When the phosphorus–carbon complex (P_Si–C_Si) in 4H-SiC (on the quasi-cubic site of Si and the quasi-cubic site of Si, net spin 1 μB at charge 0 and 0 μB at charge -1) is calculated with HISS (remark: one charge is never the lowest (negative U); this method missed its lab check), the (0/-) level relative to the valence band maximum is 3.37 eV and the (0/-) level's depth below the conduction band minimum is 0.31 eV.
We ran DD-PBE0 on r2SCAN geometries on an interstitial Rb atom in porous organosilicate glass (SiCOH) with two methyls per three Si atoms (mean over cells' lowest sites) (remark: not checked against measurements; the glass is a bond-switching model; charge or spin leaves the guest in some cells) and found that its (+/0) level relative to the valence band maximum is 8.37 eV.
When arsenic at an interstitial site in Zn4SeS3 (P-43m, cubic) (an ordered alloy) is calculated with G0W0@r2SCAN + r2SCAN relaxation energies (remark: a lower state may be missing; the host's gap may be too narrow; not converged with the cell's size; not checked against measurements), the (+/0) level relative to the valence band maximum is 1.64 eV and the (0/-) level relative to the valence band maximum is 2.41 eV.
We ran HSE06 hybrid DFT on the hafnium–fluorine complex (Hf_Si–F_O) in α-quartz SiO2 (P3221, trigonal) (in its lowest form at each charge) (remark: not checked against measurements) and found that its (+/-) level relative to the valence band maximum is 5.12 eV, its pressure dependence of the (+1/-1) level above E_V, d(E_T − E_V)/dP is 76 meV/GPa and its d[E_C − ε(+1/-1)]/dP is 29 meV/GPa.
We ran HSE06 hybrid DFT on palladium at an interstitial site in orthorhombic Ta3N5 (remark: a lower state may be missing; less sure for a partly filled d or f shell; a charge may not be stable; this method missed its lab check) and found that its (2+/+) level relative to the valence band maximum is 1.33 eV, its (2+/+) level's depth below the conduction band minimum is 0.94 eV, its (+/0) level relative to the valence band maximum is 1.38 eV and its (+/0) level's depth below the conduction band minimum is 0.89 eV.
When the tungsten–calcium complex (W_Hf–Ca_Hf) in monoclinic HfO2 (in its lowest form at each charge) is calculated with HSE06 hybrid DFT (remark: not checked against measurements), the (-/2-) level relative to the valence band maximum is 3.99 eV, the pressure dependence of the (-1/-2) level above E_V, d(E_T − E_V)/dP is 17 meV/GPa and the d[E_C − ε(-1/-2)]/dP is -16 meV/GPa.
We ran HSE06 hybrid DFT on N on O's site in rutile GeO2 (P42/mnm) (net spin 0 μB at charge +5 and 1 μB at charge +4, in a metastable form at charge +4) (remark: it has rearranged away from the named sites; the same atoms are lower as another defect; an unsure charge correction) and found that its (5+/4+) level relative to the valence band maximum is 2.34 eV and its (5+/4+) level's depth below the conduction band minimum is 1.44 eV.
We ran DD-PBE0 on r2SCAN geometries on interstitial Pt in amorphous InGaZnO4 (mean over cells' lowest sites) (remark: not checked against measurements; a learned potential made the glass) and found that its (4+/2+) level relative to the valence band maximum is 1.30 eV.